Computed values

At the DFT-HSE06 level, polar orthorhombic (Pca21) ZrO2 with Sc on 3.12% of the cation sites and Nb on 3.12% of the cation sites (stress-free, one quasi-random Zr30ScNbO64 cell, single domain, axis 1 the long one and 3 along the polarization as counted from fluorite) (remark: not checked against measurements) shows a piezoelectric modulus e33 of -1.45 C/m², a piezoelectric modulus e31 of -2.24 C/m², a piezoelectric modulus e32 of -1.88 C/m², a piezoelectric modulus e15 of -0.37 C/m² and a piezoelectric modulus e24 of 0.65 C/m².
At the DFT-r2SCAN level, monoclinic ZrO₂, space group P21/c, doped with calcium (3.12% of cation sites) and containing 1.56% compensating oxygen vacancies (polar-phase (001) in-plane lattice, ε∥ = +2%, this phase in its lowest-energy epitaxial orientation, single quasirandom Zr₃₁CaO₆₃ supercell) (remark: not checked against measurements) shows an energy relative to the polar o-phase (Pca2_1) film of -74.8 meV per formula unit.